Simulation summary

At the r²SCAN level, CaMg$_{3}$In$_{4}$ [No. 123] shows a formation energy of -0.25 eV atom⁻¹. At the r2SCAN+U level, Pb2Mn2O5 [Pnma] shows a formation energy of -1.66 eV atom⁻¹. According to r²SCAN, ZrPd5Si [P4/mmm] has a formation energy of -0.79 eV atom⁻¹. According to r²SCAN, Cu$_{9}$Ga$_{2}$Ge [No. 123] has a formation energy of -0.05 eV atom⁻¹. According to r²SCAN, MnNi$_{2}$Pt [No. 119] has a formation energy of -0.30 eV atom⁻¹. According to r2SCAN+rVV10, C$_{15}$H$_{14}$CuIN$_{6}$O$_{2}$ [No. 2] has a formation energy of 0.03 eV atom⁻¹. According to r²SCAN, Y$_{4}$Ir$_{2}$Cu [No. 166] has a formation energy of -0.68 eV atom⁻¹. According to r2SCAN+rVV10, RbAuPaTe$_{3}$ [No. 63] has a formation energy of -0.97 eV atom⁻¹. According to r2SCAN+rVV10, CsHg2InI4 [P1] has a formation energy of -0.70 eV atom⁻¹. According to r2SCAN+rVV10, La$_{8}$As$_{4}$Se$_{3}$S [No. 166] has a formation energy of -2.12 eV atom⁻¹. According to r²SCAN, ThCr2Si2-type SrPd2Sb2 [I4/mmm] has a formation energy of -0.82 eV atom⁻¹. According to r²SCAN, VFeGe [No. 12] has a formation energy of -0.16 eV atom⁻¹.